Calculated properties

RhInSb2 (P21/c) was studied in r2SCAN+rVV10, where its density equals 8.01 g/cm³, its energy above competing phases equals 97 meV/atom, its cohesive energy equals 3.84 eV/atom and its states at Fermi level equals 0.35 per eV per atom.
Within r2SCAN+U+rVV10, CdCuAg2Cs4F12 (Pmmm, no. 47) is found to have a density of 5.68 g/cm³.
B2SeS2 (C2/c) was studied in r2SCAN+rVV10, where its density equals 3.32 g/cm³, its energy above competing phases equals 32 meV/atom and its cohesive energy equals 4.65 eV/atom.
Within r2SCAN+U+rVV10, Sn2CrO6 (P42/mnm, no. 136) is found to have a density of 6.39 g/cm³ and an energy above competing phases of 59 meV/atom.